First-principles data

According to HSE06, interstitial N in HfZrO4 (Pc) (an ordered alloy, in the lowest form on its migration path) (remark: a rival form or path lies close; not checked against measurements) has a lowest eigenvalue of the elastic dipole tensor in charge state +3, with the Fermi level at the VBM (positive for lattice expansion) of 6.8 eV, a second-largest principal value of the elastic dipole tensor Pij at q = +3 with the Fermi level at the valence band edge (positive sign for expansion) of 16.0 eV and a highest principal component of the elastic dipole tensor, P_max (charge state +3, Fermi level at the valence band maximum, positive for expansion of the host) of 17.9 eV.